DFT (PBEsol) predicts that LiAlSnPbO6 [R3, rhombohedral] has an ε∞ (isotropic average) of 5.161 and an isotropically averaged refractive index n(λ → ∞) of 2.272.
r2SCAN meta-GGA predicts that LiAlS2 [I-42d, tetragonal] has an ε∞ (isotropic average) of 3.997, an isotropically averaged refractive index n(λ → ∞) of 1.999 and a signed birefringence (nε − nω) of 0.032.
r2SCAN meta-GGA predicts that AlGaAs2O8 [I-4m2, tetragonal] has an ε∞ (isotropic average) of 3.705 and an isotropically averaged refractive index n(λ → ∞) of 1.925.
r2SCAN meta-GGA predicts that Li2H4O2BrI [Pmm2, orthorhombic] has an ε∞ (isotropic average) of 2.982 and an isotropically averaged refractive index n(λ → ∞) of 1.727.
DFT (PBEsol) predicts that In2STeSe [Cc, monoclinic] (remark: doubtful) has an ε∞ (isotropic average) of 8.733 and an isotropically averaged refractive index n(λ → ∞) of 2.955.
r2SCAN meta-GGA predicts that CsRb3Pb4I12 [Pm, monoclinic] has an ε∞ (isotropic average) of 4.381 and an isotropically averaged refractive index n(λ → ∞) of 2.093.
r2SCAN+D3(BJ) predicts that calcium ferrite-type SrIn2O4 (-0.8% (001) biaxial strain) has an ε∞ (isotropic average) of 4.166 and an isotropically averaged refractive index n(λ → ∞) of 2.041.
r2SCAN meta-GGA predicts that NH4At [P-43m, cubic] has an ε∞ (isotropic average) of 3.669, an isotropically averaged refractive index n(λ → ∞) of 1.915 and a signed birefringence (nε − nω) of 0.000.